According to r²SCAN+U, Zn2Mn3O8 (C2/m) has a gap slope with pressure of 21.1 meV/GPa, a calculated gap slope with log volume of -3.41 eV, a calculated least direct gap slope with log volume of -3.37 eV, a log moment slope with log volume of 0.44 and a hydrostatic bulk modulus of 161 GPa.